We ran PBEsol on HSE06 geometries on Mo on Al's site in wurtzite AlN (P63mc) (charge +2, spin 1/2, about Cs symmetry, nucleus: Al with 4 N at 1.87 to 1.96 Å, 3.2 Å from the atom with the most spin, mean of 2 alike) (remark: the isotropic part lacks core polarization) and found that its ²⁷Al isotropic hyperfine coupling constant is 16.9 MHz and its b(²⁷Al) = (A∥ − A_iso)/2 is 2.22 MHz.

We ran r²SCAN on HSE06 geometries on Zr on Al's site next to Zr on Al's site in alpha-Al2O3 (R-3c) (charge -1, spin 1/2, about Ci symmetry, nucleus: Al with 6 O at 1.85 to 2.00 Å, 2.91 Å from the atom with the most spin, mean of 2 alike) (remark: the isotropic part lacks core polarization) and found that its ²⁷Al isotropic hyperfine coupling constant is 7.66 MHz and its b(²⁷Al) = (A∥ − A_iso)/2 is 0.38 MHz.